According to RPBE, a sheet of Pt4TeS3Se4 (remark: doubtful) has an EA of 4.13 eV.